First-principles data

1. cubic Y2O3 [Ia-3], N on O's site next to Si on Y's site, charge +3, spin 1/2, on the Y site with 6 O at a mean 2.28 Å, about C1 symmetry, nucleus: O with 1 Si at 1.66 Å and 3 Y at 2.35 to 2.59 Å, 2.61 Å from the atom with the most spin: DD-PBE0 on HSE06 geometries isotropic hyperfine parameter a for ¹⁷O -4.56 MHz, uniaxial hyperfine constant b of the oxygen-17 nucleus (A∥ = a + 2b) -3.20 MHz, ¹⁷O C_Q -3.13 MHz, Voronoi spin population of the atom 0.017 electrons
2. fluorinated (-111) surface of monoclinic HfO2 with 18.3 F atoms per nm², Zr atom (bonded to 4 N, and to 2 F of the surface) of intact adsorbed Zr(NMe2)4, coverage 0.76 per nm²: HSE06 ΔSCF on r2SCAN+rVV10 geometries (remark: not checked against measurements; the surface is metastable, as it has a lower form; a bond of the surface opens; less sure for a transition metal in a compound) core-level Zr 3d5/2 binding-energy shift relative to Zr bonded to 4 N in gaseous Zr(NMe2)4 2.66 eV